Calculated properties

Within DFT (PBEsol), SrPt2GeAl (space group I-4m2) (remark: without LO-TO splitting) is found to have a highest optical phonon frequency at Γ of 282 cm-1.
Zr2TaVN4 (space group P3m1) was studied in HISS (remark: doubtful: the average over energy may be far from the value at the Fermi level itself, and can even change the other way), where its electronic DOS in a window of about ±0.2 eV centered on the Fermi energy equals 0.183 states/eV per atom.
Within r2SCAN meta-GGA, Mg2La2Pd (space group I4/mmm) (+3% biaxial strain parallel to (001)) is found to have a lattice parameter a of 3.763 Å, a unit cell dimension c of 19.84 Å, a D_calc of 5.117 g/cm^3, an average nearest-neighbour interatomic distance of 3.140 Å, a minimum distance from Pd to its nearest neighbors of 3.153 Å and a first-shell Pd bond distance (max.) of 3.153 Å.
Within DFT-LDA, TiNH (space group F-43m) (remark: doubtful: the cell's symmetry or starting geometry may have kept it from a lower structure) is found to have a wavenumber of the lowest-lying optical phonon at the Brillouin zone centre (negative if imaginary) of -213.3 cm-1.
MgSn2S2Se (space group I4/mmm) was studied in MGGAC, where its onset of the high-absorption region (α ≥ 10/μm) equals 1.806 eV, its reflectance at 589 nm equals 39.87 %, its refractive index at 589 nm equals 4.174, its optical constant k at λ = 589 nm equals 0.998, its refractive index at 193 nm equals 1.756 and its optical constant k at λ = 193 nm equals 1.602.
Within r2SCAN+SOC, Ta2NbWRu2 (space group Cmmm) (20 GPa) is found to have a cell volume per atom of 15 Å³ per atom.
InGa2SbAs2 (space group Cm) was studied in r2SCAN meta-GGA, where its shear modulus (VRH average) equals 35.98 GPa, its modulus of elasticity (Hill average) equals 89.98 GPa, its polycrystalline Poisson's ratio ν (Hill average) equals 0.251, its Vickers hardness (empirical model) equals 5.433 GPa and its longitudinal acoustic velocity (polycrystalline average) equals 4.442 km/s.
C5N4 (space group R3c) (at 1 GPa) was studied in MACE-MPA-0+D3(BJ) (machine-learned potential) (remark: without LO-TO splitting), where its highest optical phonon frequency at Γ equals 2304 cm-1.
Within DFT (PBEsol), antiperovskite Mn4N (space group Pm-3m) (at 12 GPa) is found to have a wavenumber of the lowest-lying optical phonon at the Brillouin zone centre (negative if imaginary) of 127.3 cm-1.
Within SG4, CsN3 (space group R-3m) (remark: doubtful) is found to have a directionally averaged hole effective mass (harmonic mean) of 2.462 m₀.
Ni4Ga3Ge (space group P4/mmm) was studied in DFT (PBEsol), where its K0 equals 170 GPa.
La2PdZnO6 (space group R-3) was studied in r2SCAN meta-GGA, where its electron effective mass equals 1.43 m₀.
Within r2SCAN meta-GGA, Cu2ZrBi2 (space group P-3m1) is found to have a calculated Eg of 0.0 eV.
SiS2 (space group Pnnm) was studied in r2SCAN meta-GGA, where its D_calc equals 2.975 g/cm^3, its average nearest-neighbour interatomic distance equals 2.236 Å, its lattice parameter a equals 5.356 Å, its b-axis lattice constant equals 5.816 Å, its unit cell dimension c equals 3.304 Å and its mean distance between the silicon site and the 6 closest atoms equals 2.323 Å. Measurements on SiS2 (orthorhombic, Ibam) find a density of 2.02 g/cm³.
KSr2O6I (space group R-3) was studied in PBEsol+D3(BJ), where its static k value equals 10.
Within WC, BiSbV2O8 (space group P2) (+4.5% biaxial strain parallel to (100)) is found to have a calculated Eg of 2.4 eV.